Calculated properties

Zn3P2S8 (P-4n2), holes; r2SCAN + spin-orbit coupling; maximum S²σ/τ at 300 K: 4.3 ×10¹⁰ W/(m K² s); maximum S²σ/τ at 600 K: 10 ×10¹⁰ W/(m K² s); maximum S²σ/τ at 900 K: 14 ×10¹⁰ W/(m K² s)
Mg2ScNbO6 (R3), at 600 K; r2SCAN; 100 × F$_{cubic}$/F$_{harmonic}$ at classical thermal displacements: 21; four-phonon share of heat-carrying phonon scattering in per cent: 7; 100 × κ$_{C}$/(κ$_{P}$ + κ$_{C}$): 17
Na$_{6}$O$_{9}$S$_{2}$ (Fm$\bar{3}$m); r2SCAN; isochoric specific heat capacity (298 K): 0.897 J g⁻¹ K⁻¹
Ga$_{2}$MnTeS$_{3}$ (P1); r2SCAN and HSE06 (remark: signs depend on the cell's orientation); piezoelectric coefficient d$_{31}$: -0.5 pC/N; piezoelectric coefficient d$_{32}$: 3.1 pC/N; piezoelectric coefficient d$_{33}$: -2.7 pC/N; piezoelectric coefficient d$_{34}$: 0.4 pC/N; piezoelectric coefficient d$_{35}$: -3.6 pC/N; piezoelectric coefficient d$_{36}$: 5.4 pC/N